Task: estimate the PBEsol result for a neutral Ru vacancy (site 3 of 3) in Ru3IrCu2Al6 (P4mm) (48-atom cell).
Answer: electronic density of states near the Fermi level (within about 0.4 eV) 0.408 states/eV per atom

Task: estimate the PBEsol result for tetragonal RuCrTa6 (I4/mmm, no. 139).
Answer: electronic density of states near the Fermi level (within about 0.4 eV) 0.733 states/eV per atom

Task: estimate the PBEsol result for CdSn3Se4 (P4/mmm).
Answer: electronic density of states near the Fermi level (within about 0.4 eV) 0.149 states/eV per atom

Task: estimate the optB88-vdW result for rhombohedral Al17ZrB36 (R-3m, no. 166).
Answer: electronic density of states near the Fermi level (within about 0.4 eV) 0.115 states/eV per atom